Computed values

Crystal & Space group & Theory & Remark & Hole mass (harmonic mean over directions) [m_e] \\
\hline
O8 Si1 Sn1 Zn4 & F4̄3m, cubic & DFT-PBEsol & doubtful: two programs disagree under PBEsol & 2.326 \\